According to rev-vdW-DF2, Nb₄Si₃GeS₄ [#121] has a calculated energy gap of 0.00 eV.
At the HSE06 level, RbCO₃ [#167] (on the lattice of CsCO3) shows a calculated energy gap of 0.00 eV.
According to HSE06, layered perovskite NaLaTiO₄ has a calculated energy gap of 4.25 eV.
At the HISS+SOC level, Ga5BAs6 [Pmm2] shows a calculated energy gap of 1.61 eV.
At the SOGGA level, WAl₄ [#87] shows a calculated energy gap of 0.00 eV.
According to HISS, Ga₄P₃As [#156] has a calculated energy gap of 2.16 eV. Experimentally, GaP0.75As0.25 (alloy, F-43m) has a band gap of 2.12 eV (300 K, indirect, single-crystal epitaxial film, optical measurement).
At the HISS level, MoBr₆ [#162] (at 1.5 GPa) shows a calculated energy gap of 0.81 eV.
According to HSE06, RbTlIn2Cl4 [P2/m] has a calculated energy gap of 2.91 eV.
At the HISS level, RbAgAu₂Se₂ [#12] (on the lattice of CsAgAu2Se2) shows a calculated energy gap of 2.51 eV.
At the HSE06+D3 level, Hf₃Te₂SH₃Br₃ [#8] shows a calculated energy gap of 2.48 eV.
According to HSE06, BaSiP₂O₈ [#12] (-3% uniaxial strain along [010]) has a calculated energy gap of 7.27 eV.
At the HISS level, RbCrS₂ [#160] shows a calculated energy gap of 2.92 eV.